{"formula": "Hf3SSeTe4", "sg": "P3m1", "case": "at 2 GPa", "xc": "r2SCAN+D3(BJ)", "average volume per atom [Å3/atom]": 26.7}
{"formula": "NbTaY2O8", "sg": "Pnc2", "case": "at 12 GPa", "xc": "r²SCAN", "remark": "doubtful", "average electron effective mass [m₀]": 1.43}